Computed values

Calculations on a sodium-on-gallium substitution in wurtzite GaN (net spin moment: 1 μB for charge -1, 0 μB for charge -2) with r²SCAN + one-dimensional multiphonon theory with HSE06 coupling (remark: from an extrapolated curve; other routes probably dominate; such values missed their lab check badly, and real capture can be far faster) yield a direct multiphonon capture cross-section at 300 K (hole capture at charge -2) of 1.2e-15 cm².